First-principles data

substitutional Cu on the Ru site at the Σ7(321)[-111] symmetric tilt grain boundary in CsCl-type RuAl, 1.0 solute atoms/nm² by RPBE (remark: not checked against measurements) → E<sub>seg</sub> (best site, relative to the matching site in bulk RuAl, negative if bound) -0.49 eV